Simulation summary

Ge3Si (space group R3m, rhombohedral) by DFT-PBEsol → hole mass (harmonic mean over directions) 0.072 m_e
β-quartz silicon(IV) oxide, +2% uniaxial strain along [0001] by PBE+D3(BJ) (remark: doubtful) → hole mass (harmonic mean over directions) 2.535 m_e
Ga3In2YSc3N9 (space group P31m, trigonal), -1% uniaxial strain along [1-100] by DFT-PBEsol (remark: doubtful) → hole mass (harmonic mean over directions) 0.844 m_e
Pb2CO3Br2 (space group P4/mbm), at 7.5 GPa by DFT-PBEsol → hole mass (harmonic mean over directions) 0.643 m_e
SnGeSi2O8 (space group Imm2, orthorhombic), +1% uniaxial strain along [010] by DFT-PBEsol → hole mass (harmonic mean over directions) 1.347 m_e, energy relative to the unstrained cell 1.082 meV/atom, uniaxial stress, positive in tension 4.027 GPa
CdPb3Se4 (space group C2/m, monoclinic), +3% biaxial strain in the (100) plane by DFT-PBEsol → hole mass (harmonic mean over directions) 0.244 m_e, energy relative to the unstrained cell 9.895 meV/atom, mean in-plane stress, positive in tension 1.963 GPa
AlGaInSb3 (space group Cm, monoclinic) by DFT (r2SCAN) → hole mass (harmonic mean over directions) 0.101 m_e, shear modulus (Hill average) 29.33 GPa, Young's modulus (Hill average) 73.74 GPa, Poisson's ratio (Hill average) 0.257, Vickers hardness (empirical estimate) 4.429 GPa
In2Sc2YN5 (space group Imm2, orthorhombic), +2% biaxial strain in the (001) plane, other dimensions held by DFT (LDA) (remark: doubtful) → hole mass (harmonic mean over directions) 0.332 m_e
rutile nickelous fluoride by DFT (r2SCAN) → hole mass (harmonic mean over directions) 6.117 m_e, largest spin moment on one atom 1.704 μB; vs experimental value: ordered moment = 2 μB (tetragonal, for Ni, 23 K)
Si2GeO6 (space group C2, monoclinic) by DFT-PBE (remark: doubtful) → hole mass (harmonic mean over directions) 3.552 m_e
Al7P3As4 (space group C2), -1% biaxial strain in the (001) plane by DFT-PBE → hole mass (harmonic mean over directions) 0.290 m_e, energy relative to the unstrained cell 1.983 meV/atom, mean in-plane stress, positive in tension -1.398 GPa
VNb2TaO10 (space group Pm, monoclinic), -2% uniaxial strain along [010] by PBEsol+U (remark: doubtful: the differences between the cells may be largely numerical noise or rounding) → hole mass (harmonic mean over directions) 2.565 m_e
AlIn2ScO6 (space group R3, rhombohedral), +3% uniaxial strain along [1-100] by DFT-PBEsol (remark: doubtful: the differences between the cells may be largely numerical noise or rounding) → hole mass (harmonic mean over directions) 2.747 m_e
W2ZnCdO8 (space group P2, monoclinic) by DFT-PBEsol (remark: doubtful) → hole mass (harmonic mean over directions) 1.050 m_e
Zn4HgSe4Te (space group Imm2, orthorhombic) by DFT-PBE → hole mass (harmonic mean over directions) 0.122 m_e
NbTaLi2O6 (space group R3, rhombohedral), -1.5% biaxial strain in the (11-20) plane by vdW-DF-cx (remark: doubtful) → hole mass (harmonic mean over directions) 2.086 m_e
Na2H3CO4F (space group P2_1/m, monoclinic), +1% biaxial strain in the (010) plane by vdW-DF-cx (remark: doubtful) → hole mass (harmonic mean over directions) 6.075 m_e
GaIn3Sc2N6 (space group Cm, monoclinic), +2.4% biaxial strain in the (001) plane by DFT (LDA) (remark: doubtful) → hole mass (harmonic mean over directions) 0.782 m_e
AlB3N4 (space group Pmm2, orthorhombic), at 0.5 GPa by GFN1-xTB (tight binding) (remark: doubtful: it relaxed to a cell whose proportions differ from the given one's by over 8%) → hole mass (harmonic mean over directions) 1.349 m_e
indium(II) sulfide, two-dimensional crystal, +1.6% uniaxial strain in its plane, at right angles to a shortest lattice vector, other dimensions held by r2SCAN+D4 (remark: doubtful) → hole mass (harmonic mean over directions) 3.283 m_e
Al3Ga3P5As (space group P3m1, trigonal), -0.5% biaxial strain in the (0001) plane by RPBE → hole mass (harmonic mean over directions) 0.328 m_e, energy relative to the unstrained cell 0.637 meV/atom, mean in-plane stress, positive in tension -0.878 GPa
pyrochlore bismuth pyrotitanate by DFT (LDA) (remark: doubtful) → hole mass (harmonic mean over directions) 1.066 m_e
GaInSc2O6 (space group P-3m1, trigonal), -1.6% biaxial strain in the (0001) plane by rev-vdW-DF2 → hole mass (harmonic mean over directions) 0.779 m_e
bismuth orthotantalate (space group Cmmm, orthorhombic) by DFT-PBE → hole mass (harmonic mean over directions) 0.417 m_e
AlGa3P3As (space group Cm, monoclinic), +3% biaxial strain in the (001) plane by DFT (r2SCAN) → hole mass (harmonic mean over directions) 0.213 m_e
Al2GaBN4 (space group P3m1, trigonal) by DFT (r2SCAN) → hole mass (harmonic mean over directions) 0.663 m_e
AlCuCl2Br2 (space group Cm, monoclinic), +2% uniaxial strain along [010] by DFT (LDA) (remark: doubtful) → hole mass (harmonic mean over directions) 2.401 m_e
B2NP (space group P-4m2, tetragonal) by DFT (LDA) → hole mass (harmonic mean over directions) 0.245 m_e, shear modulus (Hill average) 222.4 GPa, Young's modulus (Hill average) 510.5 GPa, elastic constant C11 537.2 GPa, elastic constant C12 42.18 GPa
Sc2BiAlO6 (space group P-6m2) by DFT-PBEsol → hole mass (harmonic mean over directions) 0.920 m_e
Hf2Mg4SiGeN8 (space group P1, triclinic) by GLLB-SC (remark: doubtful) → hole mass (harmonic mean over directions) 3.125 m_e
MoSnLi2O6 (space group R-3, rhombohedral) by DFT (LDA) → hole mass (harmonic mean over directions) 1.759 m_e
Ge3Si13 (space group Cm, monoclinic), +1% uniaxial strain along [100] by AM05 → hole mass (harmonic mean over directions) 0.175 m_e